Relaxed structures from a DFT study of Au on Zn's site in ZnO (P63mc)

They can include metastable forms and reference structures, such as a clean host or a free molecule. Learned potentials proposed many of the starting structures, and made any amorphous part.

A periodic cell (AuO70Zn69, charge -1), relaxed in HSE06:
140
Lattice="0 11.2078 -5.2115 8.0885 -8.4059 -5.2115 -8.0885 -8.4059 -5.2115" pbc="T T T"
O 0 -9.36 -13.65
O -0.025 -3.711 -13.614
Zn 0.011 -7.472 -13.059
Zn -1.628 -4.683 -13.02
Zn 1.618 -4.666 -13.045
Zn -3.252 -1.872 -13.019
Zn -0.011 -1.845 -13.01
Zn 3.247 -1.849 -13.017
O -1.633 -10.259 -11.055
O -3.247 -7.467 -11.064
O -4.585 0.661 -11.112
O -1.574 0.939 -11.05
O 1.629 0.935 -11.054
O -0.044 -13.013 -11.036
O 1.618 -10.283 -11.03
O -0.022 -7.497 -11.037
O 3.266 -7.495 -11.031
O -1.612 -4.694 -11.044
O 1.623 -4.636 -11.031
O -3.207 -1.94 -11.048
O -0.002 -1.856 -11.036
O 3.248 -1.856 -11.041
O 4.839 0.946 -11.045
Zn 1.62 -6.541 -10.52
Zn -0.126 -14.87 -10.362
Zn 1.614 -12.157 -10.416
Zn -1.658 -12.108 -10.408
Zn -0.003 -9.348 -10.422
Zn -1.616 -6.561 -10.425
Zn -3.227 -3.786 -10.411
Zn -0.003 -3.734 -10.437
Zn 3.246 -3.73 -10.433
Zn -4.855 -1.082 -10.367
Zn -1.637 -0.929 -10.436
Zn 1.625 -0.93 -10.431
Zn 4.88 -0.919 -10.436
Zn -3.179 1.893 -10.411
Zn 0.026 1.882 -10.434
Zn 3.241 1.88 -10.434
Zn 6.51 1.862 -10.429
O -3.238 -9.332 -8.462
O -4.851 -6.537 -8.455
O 1.617 -6.543 -8.497
O -0.007 -3.74 -8.455
O -1.624 -0.936 -8.456
O 1.62 -0.931 -8.451
O 4.856 -0.931 -8.452
O 0.005 1.874 -8.455
O 3.233 1.876 -8.453
O 1.617 4.668 -8.456
O -1.638 -12.132 -8.43
O 1.616 -12.143 -8.434
O -0.001 -9.347 -8.44
O 3.243 -9.348 -8.439
O -1.622 -6.544 -8.445
O 4.856 -6.538 -8.445
O -6.476 -3.751 -8.429
O -3.236 -3.752 -8.436
O 3.242 -3.737 -8.45
O 6.469 -3.742 -8.442
O -4.849 -0.97 -8.408
O -3.213 1.868 -8.438
O 6.461 1.869 -8.444
O -4.84 4.697 -8.429
O -1.61 4.677 -8.441
O 4.845 4.666 -8.445
O -6.465 1.872 -8.194
Zn -4.86 -10.289 -7.868
Zn 3.226 -7.469 -7.85
Zn 1.617 -4.684 -7.864
Zn -0.004 -1.872 -7.851
Zn -1.629 -10.261 -7.811
Zn 1.623 -10.271 -7.822
Zn 4.877 -10.26 -7.804
Zn -3.242 -7.474 -7.808
Zn 0.011 -7.468 -7.846
Zn -4.856 -4.679 -7.799
Zn -1.614 -4.681 -7.819
Zn 4.854 -4.675 -7.821
Zn -6.483 -1.877 -7.795
Zn -3.222 -1.885 -7.804
Zn 3.242 -1.869 -7.843
Zn 6.471 -1.87 -7.825
Zn -4.852 0.928 -7.834
Zn -1.607 0.929 -7.826
Zn 1.621 0.94 -7.837
Zn 4.854 0.937 -7.834
Zn -3.235 3.736 -7.82
Zn 0.001 3.739 -7.821
Zn 3.23 3.738 -7.816
Zn -1.596 6.55 -7.802
Zn 1.612 6.537 -7.815
O 0.021 -7.465 -5.859
O 3.221 -7.466 -5.863
O -6.568 -7.105 -5.89
O 1.616 -4.671 -5.879
O -0.007 -1.868 -5.879
O 3.24 -1.871 -5.865
O -1.611 0.931 -5.853
O 1.616 0.942 -5.862
O -0.12 9.261 -5.903
O 6.431 -7.464 -5.836
O -3.171 -7.432 -5.838
O -1.603 -4.655 -5.844
O 4.844 -4.67 -5.843
O -4.826 -4.627 -5.827
O -3.221 -1.866 -5.833
O -3.232 3.727 -5.84
O -0.006 3.723 -5.846
O 3.227 3.726 -5.838
O -1.618 6.51 -5.832
O 1.604 6.489 -5.839
Au -5.878 -9 -5.597
Zn 1.611 -0.937 -5.273
Zn -4.802 -6.495 -5.192
Zn -1.57 -6.512 -5.206
Zn 1.623 -6.524 -5.222
Zn 4.822 -6.537 -5.212
Zn -3.208 -3.721 -5.194
Zn 0.016 -3.723 -5.23
Zn 3.222 -3.738 -5.24
Zn -4.846 -0.944 -5.209
Zn -1.607 -0.93 -5.218
Zn 4.843 -0.922 -5.226
Zn -3.229 1.86 -5.214
Zn -0.005 1.861 -5.223
Zn 3.231 1.861 -5.217
Zn 1.602 4.639 -5.194
Zn -1.618 4.661 -5.208
Zn 0.013 7.496 -5.213
O 3.226 -3.76 -3.269
O 0.012 -3.745 -3.264
O -1.614 -0.922 -3.255
O 1.609 -0.94 -3.32
O -0.019 1.875 -3.255
O -3.218 -3.726 -3.219
Zn 0.014 -1.865 -2.594
Zn -1.618 0.929 -2.601
Zn 1.604 0.933 -2.647
Zn -0.009 3.725 -2.584

A periodic cell (AuO70Zn69, charge +1), relaxed in HSE06:
140
Lattice="0 11.2078 -5.2115 8.0885 -8.4059 -5.2115 -8.0885 -8.4059 -5.2115" pbc="T T T"
O -0.006 -9.382 -13.646
O -0.016 -3.749 -13.633
Zn 1.618 -4.736 -13.188
Zn -0.036 -7.506 -13.084
Zn -1.633 -4.656 -13.004
Zn -3.21 -1.888 -13.031
Zn 0.011 -1.876 -13.016
Zn 3.225 -1.876 -13.016
O 1.618 -4.721 -11.177
O -0.03 -13.021 -11.052
O 1.618 -10.278 -11.05
O 0.006 -7.475 -11.11
O 3.23 -7.475 -11.11
O -3.209 -1.889 -11.057
O -1.556 0.938 -11.059
O 1.618 0.918 -11.05
O 4.791 0.938 -11.058
O -1.625 -10.255 -11.049
O -3.251 -7.462 -11.044
O -1.618 -4.678 -11.038
O 0.014 -1.877 -11.031
O 3.222 -1.877 -11.031
O -4.547 0.928 -10.956
Au -6.471 1.498 -10.733
Zn 1.618 -6.551 -10.457
Zn 0.031 -3.77 -10.479
Zn 3.204 -3.77 -10.479
Zn -0.041 -14.889 -10.402
Zn 1.618 -12.153 -10.427
Zn -1.633 -12.117 -10.418
Zn 0.009 -9.335 -10.444
Zn -1.605 -6.55 -10.446
Zn -3.227 -3.751 -10.414
Zn -4.808 -0.994 -10.389
Zn -1.607 -0.928 -10.436
Zn 1.618 -0.937 -10.398
Zn 4.842 -0.927 -10.436
Zn 0.036 1.893 -10.436
Zn 3.199 1.893 -10.435
Zn -3.047 1.987 -10.345
Zn 6.282 1.987 -10.345
O -6.471 1.707 -8.694
O -3.201 -9.327 -8.456
O 0.018 -9.33 -8.464
O 3.218 -9.33 -8.464
O -1.609 -6.546 -8.466
O 1.618 -6.535 -8.482
O 4.844 -6.546 -8.466
O 0.01 -3.757 -8.486
O 3.225 -3.756 -8.486
O -1.627 -0.932 -8.451
O 4.863 -0.932 -8.451
O -0.002 1.888 -8.455
O 3.237 1.888 -8.454
O -1.61 4.669 -8.455
O 4.845 4.669 -8.455
O 1.618 -12.152 -8.442
O -1.611 -12.14 -8.435
O -4.869 -6.578 -8.44
O -6.471 -3.761 -8.449
O -3.236 -3.756 -8.443
O 6.471 -3.756 -8.443
O -4.847 -0.976 -8.435
O 1.618 -0.932 -8.373
O -3.202 1.881 -8.397
O 6.437 1.881 -8.397
O -4.837 4.657 -8.422
O 1.618 4.688 -8.444
Zn -0.041 -1.909 -7.881
Zn 3.277 -1.908 -7.881
Zn -4.817 0.9 -7.872
Zn 1.618 0.988 -7.863
Zn -4.674 -10.349 -7.782
Zn -1.573 -10.27 -7.823
Zn 1.618 -10.285 -7.828
Zn 4.809 -10.27 -7.822
Zn -3.222 -7.458 -7.813
Zn 0.01 -7.468 -7.834
Zn 3.225 -7.468 -7.834
Zn -4.854 -4.69 -7.806
Zn -1.61 -4.682 -7.84
Zn 1.618 -4.682 -7.831
Zn 4.846 -4.682 -7.84
Zn -6.471 -1.899 -7.806
Zn -3.227 -1.896 -7.808
Zn 6.463 -1.896 -7.808
Zn -1.592 0.926 -7.802
Zn 4.827 0.926 -7.802
Zn -3.22 3.749 -7.793
Zn 0.003 3.752 -7.813
Zn 3.232 3.752 -7.813
Zn -1.643 6.518 -7.819
Zn 1.618 6.548 -7.809
O 0.015 -7.454 -5.854
O 3.221 -7.454 -5.854
O 1.618 -4.654 -5.85
O -1.604 -4.639 -5.857
O 4.84 -4.639 -5.857
O -3.196 -7.417 -5.841
O 6.432 -7.417 -5.841
O -6.471 -7.212 -5.778
O -4.823 -4.615 -5.841
O -0.015 -1.868 -5.847
O 3.25 -1.868 -5.846
O -3.228 -1.849 -5.838
O -1.602 0.944 -5.833
O 1.618 0.959 -5.847
O -3.235 3.728 -5.827
O 0.005 3.745 -5.837
O 3.231 3.745 -5.837
O -1.643 6.517 -5.846
O 1.618 6.573 -5.831
Zn 1.618 -0.925 -5.678
O -0.306 9.333 -5.745
Zn -4.812 -6.483 -5.191
Zn -1.582 -6.493 -5.22
Zn 1.618 -6.52 -5.21
Zn 4.817 -6.493 -5.22
Zn -3.22 -3.711 -5.206
Zn 0.005 -3.741 -5.214
Zn 3.231 -3.741 -5.214
Zn -4.862 -0.93 -5.233
Zn -1.634 -0.912 -5.219
Zn 4.869 -0.912 -5.218
Zn -3.248 1.856 -5.234
Zn -0.005 1.889 -5.194
Zn 3.24 1.889 -5.194
Zn -1.626 4.655 -5.202
Zn 1.618 4.682 -5.208
Zn -0.045 7.412 -5.178
O -3.242 -3.734 -3.223
O -0.013 -3.748 -3.233
O 3.248 -3.748 -3.233
O -1.652 -0.921 -3.244
O 0.015 1.827 -3.229
Zn -0.179 -1.943 -2.571
Zn -1.631 0.948 -2.601
Zn 0.001 3.716 -2.595
Zn 1.618 0.987 -2.467
O 1.618 -1.11 -2.325

A periodic cell (AuO70Zn69, net moment 1 μB), relaxed in HSE06:
140
Lattice="0 11.2078 -5.2115 8.0885 -8.4059 -5.2115 -8.0885 -8.4059 -5.2115" pbc="T T T"
O -0.012 -9.359 -13.651
O -0.007 -3.742 -13.662
Zn 1.618 -4.696 -13.102
Zn -0.032 -7.489 -13.036
Zn -1.621 -4.654 -13.019
Zn -3.227 -1.867 -13.028
Zn 0.004 -1.875 -13.038
Zn 3.232 -1.875 -13.038
O -1.62 -10.27 -11.051
O 1.618 -10.28 -11.053
O -0.002 -7.481 -11.06
O 3.237 -7.481 -11.06
O 1.618 -4.689 -11.101
O -3.199 -1.904 -11.052
O 0.009 -1.879 -11.057
O 3.227 -1.879 -11.057
O -4.534 0.876 -11.06
O -1.546 0.932 -11.05
O 1.618 0.925 -11.061
O 4.782 0.932 -11.05
O -0.016 -13.061 -11.048
O -3.238 -7.466 -11.049
O -1.608 -4.68 -11.045
Au -6.471 1.341 -10.636
Zn 0.01 -14.956 -10.438
Zn 1.618 -12.157 -10.433
Zn -1.621 -12.136 -10.421
Zn 0.003 -9.346 -10.428
Zn -1.612 -6.545 -10.425
Zn 1.618 -6.544 -10.443
Zn -3.223 -3.762 -10.415
Zn 0.017 -3.747 -10.442
Zn 3.218 -3.747 -10.442
Zn -4.806 -1.002 -10.404
Zn -1.6 -0.934 -10.428
Zn 1.618 -0.938 -10.43
Zn 4.835 -0.934 -10.428
Zn 0.039 1.886 -10.418
Zn 3.196 1.886 -10.418
Zn -3.08 1.951 -10.373
Zn 6.315 1.95 -10.374
O 1.618 -12.146 -8.451
O -3.206 -9.322 -8.457
O 0.009 -9.334 -8.452
O 3.226 -9.334 -8.452
O -4.844 -6.539 -8.457
O 1.618 -6.531 -8.46
O 0.007 -3.731 -8.457
O 3.228 -3.731 -8.457
O -4.847 4.664 -8.451
O -1.616 -12.137 -8.44
O -1.606 -6.532 -8.448
O 4.841 -6.532 -8.448
O -6.471 -3.741 -8.444
O -3.233 -3.745 -8.441
O 6.468 -3.744 -8.441
O -4.841 -0.953 -8.439
O -1.611 -0.934 -8.445
O 1.618 -0.929 -8.447
O 4.847 -0.934 -8.445
O -6.471 1.806 -8.442
O -3.21 1.878 -8.416
O 0.011 1.878 -8.439
O 3.224 1.878 -8.439
O 6.445 1.878 -8.416
O -1.612 4.675 -8.447
O 1.618 4.685 -8.443
O 4.847 4.675 -8.447
Zn -4.8 -10.265 -7.847
Zn -1.6 -10.269 -7.814
Zn 1.618 -10.281 -7.828
Zn 4.835 -10.269 -7.814
Zn -3.227 -7.457 -7.819
Zn 0.007 -7.47 -7.823
Zn 3.228 -7.47 -7.823
Zn -4.854 -4.678 -7.808
Zn -1.607 -4.667 -7.824
Zn 1.618 -4.669 -7.823
Zn 4.843 -4.666 -7.824
Zn -6.471 -1.873 -7.816
Zn -3.219 -1.882 -7.813
Zn 0.006 -1.87 -7.819
Zn 3.229 -1.869 -7.819
Zn 6.455 -1.882 -7.813
Zn -4.821 0.917 -7.825
Zn -1.596 0.93 -7.809
Zn 1.618 0.932 -7.809
Zn 4.831 0.93 -7.809
Zn 0.003 3.746 -7.816
Zn 3.232 3.746 -7.816
Zn -3.233 3.752 -7.808
Zn -1.626 6.539 -7.816
Zn 1.618 6.551 -7.817
O -6.471 -7.366 -5.881
O 0.011 -7.458 -5.841
O 3.225 -7.458 -5.841
O -3.203 -7.435 -5.842
O 6.438 -7.435 -5.842
O -4.838 -4.655 -5.836
O 1.618 -4.654 -5.842
O -1.605 -4.645 -5.844
O 4.84 -4.645 -5.844
O -3.233 -1.864 -5.84
O 0.003 -1.855 -5.834
O 3.232 -1.855 -5.834
O -1.615 0.94 -5.838
O 1.618 0.932 -5.831
O -3.246 3.726 -5.834
O 0.001 3.74 -5.84
O 3.235 3.74 -5.84
O -1.654 6.502 -5.841
O 1.618 6.543 -5.835
O -0.319 9.282 -5.85
Zn -4.864 -6.55 -5.227
Zn -1.595 -6.503 -5.213
Zn 1.618 -6.518 -5.21
Zn 4.83 -6.503 -5.213
Zn -3.232 -3.73 -5.209
Zn 0.005 -3.721 -5.211
Zn 3.23 -3.721 -5.211
Zn -4.857 -0.941 -5.217
Zn -1.625 -0.925 -5.222
Zn 1.618 -0.928 -5.197
Zn 4.86 -0.925 -5.222
Zn -3.241 1.861 -5.214
Zn 0.001 1.872 -5.213
Zn 3.235 1.872 -5.213
Zn -1.63 4.644 -5.204
Zn 1.618 4.663 -5.207
Zn -0.047 7.404 -5.193
O -3.237 -3.731 -3.229
O -0.005 -3.73 -3.228
O 3.24 -3.73 -3.228
O 1.618 -0.955 -3.201
O -1.648 -0.916 -3.246
O -0.009 1.867 -3.245
Zn -0.054 -1.859 -2.636
Zn -1.626 0.949 -2.607
Zn 1.618 0.946 -2.59
Zn 0 3.727 -2.597

A periodic cell (AuO70Zn69, net moment 1 μB), relaxed in HSE06:
140
Lattice="0 11.2078 -5.2115 8.0885 -8.4059 -5.2115 -8.0885 -8.4059 -5.2115" pbc="T T T"
O 0.014 -9.343 -13.666
O -0.021 -3.715 -13.626
Zn 0.03 -7.46 -13.109
Zn -1.629 -4.68 -13.024
Zn 1.618 -4.631 -13.038
Zn -3.234 -1.883 -13.027
Zn -0.003 -1.842 -13.014
Zn 3.246 -1.842 -13.019
O -1.623 -10.244 -11.062
O -3.233 -7.467 -11.058
O 0.022 -7.469 -11.109
O 3.244 -7.477 -11.066
O 1.626 -4.663 -11.06
O -3.193 -1.938 -11.054
O -4.641 0.684 -11.068
O -1.568 0.921 -11.06
O 1.631 0.932 -11.061
O 4.842 0.942 -11.051
O -0.039 -13.006 -11.049
O 1.623 -10.269 -11.047
O -1.599 -4.695 -11.049
O 0.014 -1.867 -11.041
O 3.245 -1.862 -11.046
Au -6.013 2.13 -10.643
Zn 1.626 -6.537 -10.452
Zn -0.148 -14.845 -10.372
Zn -1.656 -12.097 -10.421
Zn 1.609 -12.135 -10.422
Zn 0.007 -9.324 -10.448
Zn -1.593 -6.563 -10.445
Zn -3.219 -3.791 -10.421
Zn 0.006 -3.737 -10.432
Zn 3.242 -3.729 -10.428
Zn -4.841 -1.113 -10.377
Zn -1.614 -0.946 -10.428
Zn 1.63 -0.929 -10.421
Zn 4.871 -0.923 -10.432
Zn -3.153 1.862 -10.414
Zn 0.032 1.868 -10.424
Zn 3.24 1.872 -10.424
Zn 6.495 1.866 -10.443
O 0.008 -9.336 -8.465
O 3.244 -9.338 -8.453
O -1.616 -6.551 -8.461
O 1.614 -6.54 -8.47
O 4.843 -6.533 -8.453
O -0.001 -3.738 -8.451
O 6.479 1.872 -8.455
O -1.621 4.671 -8.455
O 1.612 4.659 -8.454
O -1.629 -12.136 -8.442
O 1.619 -12.139 -8.443
O -3.232 -9.343 -8.447
O -4.855 -6.536 -8.442
O -3.23 -3.751 -8.445
O -6.477 -3.748 -8.443
O 3.234 -3.731 -8.448
O 6.462 -3.727 -8.449
O -4.844 -0.966 -8.419
O -1.611 -0.94 -8.449
O 1.623 -0.932 -8.441
O 4.855 -0.928 -8.449
O -6.412 1.902 -8.445
O -3.212 1.866 -8.448
O 0.012 1.864 -8.447
O 3.237 1.867 -8.443
O -4.843 4.695 -8.442
O 4.845 4.659 -8.449
Zn -4.826 -10.323 -7.856
Zn -1.603 -10.267 -7.826
Zn 1.626 -10.266 -7.828
Zn 4.868 -10.261 -7.812
Zn -3.236 -7.473 -7.829
Zn 0.005 -7.474 -7.828
Zn 3.229 -7.472 -7.831
Zn -4.853 -4.664 -7.816
Zn -1.61 -4.684 -7.829
Zn 1.619 -4.675 -7.838
Zn 4.851 -4.667 -7.825
Zn -6.479 -1.881 -7.808
Zn -3.213 -1.888 -7.809
Zn 0.009 -1.872 -7.823
Zn 3.243 -1.864 -7.82
Zn 6.477 -1.855 -7.833
Zn -4.82 0.911 -7.831
Zn -1.6 0.924 -7.821
Zn 1.627 0.932 -7.811
Zn 4.865 0.939 -7.831
Zn -3.236 3.737 -7.82
Zn -0.008 3.734 -7.827
Zn 3.227 3.732 -7.818
Zn -1.606 6.542 -7.814
Zn 1.609 6.526 -7.821
O 3.212 -7.472 -5.852
O -6.581 -7.167 -5.852
O -1.618 -4.673 -5.851
O 1.61 -4.677 -5.861
O -0.015 3.723 -5.851
O -0.084 9.286 -5.887
O -3.241 -7.474 -5.845
O -0.007 -7.476 -5.85
O 6.427 -7.46 -5.843
O 4.845 -4.666 -5.846
O -4.839 -4.621 -5.841
O -3.221 -1.86 -5.839
O 0.01 -1.867 -5.841
O 3.234 -1.868 -5.834
O -1.621 0.932 -5.849
O 1.616 0.929 -5.828
O -3.24 3.73 -5.845
O 3.231 3.723 -5.838
O -1.62 6.52 -5.842
O 1.607 6.49 -5.846
Zn -4.818 -6.464 -5.196
Zn -1.614 -6.534 -5.218
Zn 1.605 -6.537 -5.219
Zn 4.813 -6.534 -5.215
Zn -3.214 -3.717 -5.205
Zn 0.001 -3.739 -5.226
Zn 3.222 -3.746 -5.234
Zn -4.845 -0.936 -5.219
Zn -1.607 -0.93 -5.215
Zn 1.62 -0.937 -5.202
Zn 4.848 -0.923 -5.22
Zn -3.235 1.866 -5.218
Zn -0.012 1.865 -5.225
Zn 3.239 1.86 -5.214
Zn 1.599 4.633 -5.209
Zn -1.624 4.667 -5.216
Zn 0.01 7.485 -5.231
O 3.233 -3.77 -3.256
O 0.008 -3.744 -3.257
O -3.222 -3.726 -3.23
O -1.612 -0.921 -3.248
O 1.641 -0.923 -3.205
O -0.029 1.885 -3.249
Zn -0.004 -1.875 -2.596
Zn -1.632 0.936 -2.607
Zn 1.588 0.977 -2.641
Zn -0.017 3.746 -2.599
